Within r2SCAN+rVV10, a C atom (bonded to 3 H and I) of gaseous iodomethane (CH3I) (molecule in isolation) is found to have a d(C–H) of 1.08 Å and a d(C–I) of 2.14 Å.

Within PBE0-D3(BJ)//ωB97X-D3(BJ), the vapor-phase conversion of MoCl5 to Mo(N(CH3)2)Cl4 by ligand exchange with SiH3N(CH3)2 (byproduct SiH3Cl) (remark: not checked against measurements) is found to have a ΔH‡(298 K) relative to separated reactants on the doublet surface of 0.3 kJ/mol.

Within r2SCAN with semicore states, an O atom (bonded to 2 In and 2 Ga at 1.82 to 2.22 Å) in amorphous InGaO_x (In/Ga = 2/1) (defect-free, melt-quenched sample 2) (remark: such values missed their lab check; a learned potential made the glass) is found to have a ¹⁷O NMR quadrupolar coupling parameter C_Q of -2.54 MHz.

Within optB88-vdW//rev-vdW-DF2, the reaction Ru(CH3CH(CH2)CH3)F4* → RuF4* + CH3CH(CH2)CH3* on Al-terminated RuAl(100) (remark: the same calculation in rev-vdW-DF2 missed its lab check; only an estimate, as no saddle converged) is found to have an activation barrier relative to the adsorbed reactant of 1.78 eV.

A Ti atom (bonded to 4 O, and to O of the surface) of intact adsorbed Ti(OiPr)4 on hydroxylated α-Al2O3(0001) termination with 15.3 μ-OH/nm² (0.73 nm⁻² coverage) was studied in r2SCAN ΔSCF on r2SCAN+rVV10 geometries (remark: not checked against measurements; less sure, as electrons probably drifted into a level that the hole pulls down; less sure for a transition metal in a compound), where its core-level Ti 2p3/2 binding-energy shift (relative to Ti bonded to 4 O in gaseous Ti(OiPr)4) equals -0.28 eV and its final-state (screening) part of the Ti 2p3/2 shift (relative to Ti bonded to 4 O in gaseous Ti(OiPr)4) equals -0.96 eV.

Within optB88-vdW//rev-vdW-DF2, the (213) facet of VAl3 (vanadium trialuminide) (space group I4/mmm) (outer planes as cut: Al/Al/V/Al at depths of 0.0/0.4/0.7/1.1 Å, axes: 3.8 × 3.8 × 8.3 Å) (remark: not checked against measurements) is found to have a specific surface energy (at mid-range chemical potentials) of 1.67 J/m^2.

gaseous Mo(CO)4(SMe2) (name: tetracarbonyl(dimethyl sulfide)molybdenum) was studied in binary-encounter-Bethe (BEB) theory on Hartree-Fock orbitals with an ωB97M-V threshold (remark: not checked against measurements; Hartree-Fock's electronic state may differ from DFT's), where its total electron-impact ionization cross section at 50 eV equals 22.7 Å², its total electron-impact ionization cross section at 70 eV equals 24.6 Å², its total electron-impact ionization cross section at 100 eV equals 24.5 Å², its total electron-impact ionization cross section at 200 eV equals 20.1 Å², its total electron-impact ionization cross section at 500 eV equals 12.2 Å² and its total electron-impact ionization cross section at 1000 eV equals 7.46 Å².

Within LDA, wurtzite-structure Al0.67Sc0.33N with 16.7% of its cation sites occupied by La ((0001) film, in-plane biaxial strain -2%, a single quasi-random Al24Sc16La8N48 configuration) (remark: the same calculation in r2SCAN+rVV10 missed its lab check) is found to have a kt2 (electromechanical coupling) of 10.6 %.

the reaction Cu(P(CH3)3)* → Cu* + P(CH3)3* on Al-terminated θ-CuAl2(001) precovered with 10.9 Al per nm² (slab area 1.46 × 10⁻¹⁴ cm² per cell) was studied in harmonic transition-state theory on optB88-vdW//rev-vdW-DF2 (remark: the same calculation in rev-vdW-DF2 missed its lab check on clean surfaces' barriers), where its log10 of the forward rate constant in s⁻¹ at 200 °C equals 5.7, its log10 of the forward rate constant in s⁻¹ at 300 °C equals 7.0, its log10 of the forward rate constant in s⁻¹ at 400 °C equals 7.9 and its 300 °C reverse rate constant per site at unit coverages, log10(k/s⁻¹) equals 7.6.

the reaction CH2NH2* → CH2NH* + H* on Si-terminated tetragonal WSi2(112) was studied in rev-vdW-DF2, where its N–H distance in the transition state, breaking bond equals 1.47 Å, its magnitude of the TS imaginary frequency with the slab atoms held fixed equals 1346 cm^-1, its net Bader charge of the adsorbate at the transition state equals -1.14 e and its change in forward activation energy on including zero-point energy equals -0.20 eV.

Within DD-RSH-CAM, interstitial K in alpha-quartz SiO2 (space group P3221) (remark: a lower state may be missing; this method missed its lab check on levels) is found to have a PL FWHM (300 K, hole capture, initial charge 0) of 1.22 eV.

SiCl4 on a 2×2 InP(100) surface terminated in P dimers, one H per dimer (adsorbed as the whole molecule, 0.72 per square nanometre) was studied in rev-vdW-DF2//r2SCAN+rVV10 (remark: not checked against measurements; at best metastable, as a reacted form is lower in r2SCAN+rVV10), where its electronic adsorption energy ΔE_ads, exothermic negative equals -0.42 eV.